{"formula": "Ta3WCo2", "sg": "Fmm2", "case": "-1.5% biaxial strain in the (001) plane", "xc": "HSE06 hybrid DFT", "D(E) averaged from about 0.2 eV below to about 0.2 eV above EF [states/eV per atom]": 0.626, "strain energy Es [meV atom⁻¹]": 6.687, "average in-plane normal stress (+ tensile, − compressive) [GPa]": -4.919}
{"formula": "MnSi2", "sg": "P4/mmm", "xc": "OFR2", "D(E) averaged from about 0.2 eV below to about 0.2 eV above EF [states/eV per atom]": 0.565, "Fermi-surface average of vF [10⁵ m/s]": 2.216, "spin polarisation near the Fermi level [%]": -67.50, "maximum local spin moment [μB]": 0.682}